Simulation summary

Task: estimate the MACE-MPA-0 (machine-learned potential) result for Ta2PtPd4(001) surface in C2/m, No. 12 (12.6 Å slab).
Answer: surface energy σ 2.11 J/m^2

Task: estimate the SevenNet-l3i5 (machine-learned potential) result for the (110) surface of Pt3AuZn4 in P4/mmm (6.0 Å film).
Answer: surface energy σ 1.44 J/m^2

Task: estimate the HSE06 hybrid DFT result for the (10-10) surface of MgCu3Zn2 in P63/mmc (7.2 Å film) (remark: doubtful: it includes the strain energy of another functional's geometry).
Answer: surface energy σ 1.38 J/m^2

Q: What does DFT (PBEsol) give for BaMgAsH(11-20) surface in P3m1, No. 156 (6.8 Å slab)?
A: The surface energy σ is 0.83 J/m^2.

Task: estimate the HSE06 hybrid DFT result for Mo2AsS2(110) surface in P2_1/m, No. 11 (11.2 Å slab) (remark: doubtful: it includes the strain energy of another functional's geometry).
Answer: surface energy σ 1.74 J/m^2

Task: estimate the SevenNet-l3i5 (machine-learned potential) result for Mn8Si(110) surface in I4/mmm, No. 139 (20.8 Å slab).
Answer: surface energy σ 2.83 J/m^2

Q: What does SevenNet-l3i5 (machine-learned potential) give for Mn5Fe2Ni3(110) surface in P4/mmm, No. 123 (6.0 Å slab)?
A: The surface energy σ is 1.55 J/m^2.

Q: What does r2SCAN meta-GGA give for PtCu5Zn6(001) surface in Immm, No. 71 (5.7 Å slab)?
A: The surface energy σ is 1.46 J/m^2.